[scalar-relativistic r2SCAN] an isolated pair of neutral Be and B atoms, lowest electronic state found: HOMO eigenvalue at an interatomic distance of 0.25 Å = -9.04 eV, HOMO eigenvalue at an interatomic distance of 0.3 Å = -9.02 eV, HOMO eigenvalue at an interatomic distance of 0.35 Å = -8.97 eV, HOMO eigenvalue at an interatomic distance of 0.4 Å = -8.87 eV, HOMO eigenvalue at an interatomic distance of 0.45 Å = -8.74 eV, HOMO eigenvalue at an interatomic distance of 0.5 Å = -8.57 eV
[scalar-relativistic r2SCAN] an isolated pair of neutral S and Ag atoms, lowest electronic state found: HOMO eigenvalue at an interatomic distance of 2 Å = -5.43 eV, HOMO eigenvalue at an interatomic distance of 2.2 Å = -5.38 eV
[scalar-relativistic r2SCAN] isolated neutral K–Co atom pair, lowest-lying electronic state obtained: HOMO eigenvalue at an interatomic distance of 1.1 Å = -5.56 eV, HOMO eigenvalue at an interatomic distance of 1.2 Å = -4.38 eV, HOMO eigenvalue at an interatomic distance of 1.3 Å = -3.53 eV, HOMO eigenvalue at an interatomic distance of 1.4 Å = -2.94 eV, HOMO eigenvalue at an interatomic distance of 1.5 Å = -2.53 eV, HOMO eigenvalue at an interatomic distance of 1.6 Å = -3.25 eV
[scalar-relativistic r2SCAN] isolated neutral Ne–Na atom pair, lowest-lying electronic state obtained: HOMO eigenvalue at an interatomic distance of 2.4 Å = -2.92 eV, HOMO eigenvalue at an interatomic distance of 2.6 Å = -2.96 eV, HOMO eigenvalue at an interatomic distance of 2.8 Å = -2.99 eV